1. Cs$_{4}$Tl$_{2}$PbHg$_{8}$CdS$_{16}$ (space group No. 22): r²SCAN compression modulus 16 GPa
2. CuMnS2 (space group Pnma): the study of a magnetic slab (r²SCAN) surface enhancement of the magnetic moment of the most magnetic element -0.04 μ_B
3. Cs$_{2}$V$_{3}$Sn$_{2}$Sb$_{3}$ (space group No. 166): r²SCAN+rVV10 density ρ 6.03 g/cm3, E$_{compound}$ − E$_{competing}$ phases 55 meV/atom, crystal binding energy relative to isolated atoms 3.50 eV atom⁻¹, D(E$_{F}$) 0.24 per eV per atom
4. Bi$_{2}$Si$_{4}$O$_{11}$ (space group No. 13): r²SCAN magnetic moment per atom 0.0 μB/atom
5. Li$_{2}$Ni$_{5}$O$_{6}$ (space group No. 166): r²SCAN+U+rVV10 compression modulus 146 GPa
6. Sr$_{4}$As$_{2}$Se (space group No. 122): r²SCAN density ρ 4.56 g/cm3, crystal binding energy relative to isolated atoms 3.86 eV atom⁻¹
7. Mn$_{8}$CoNiPt$_{6}$ (space group No. 63): r²SCAN formation energy per atom -0.6 eV atom⁻¹
8. Ca$_{4}$TeO$_{7}$ (space group No. 4), (001) face: RPBE E$_{ad}$ of H using RPBE -0.18 eV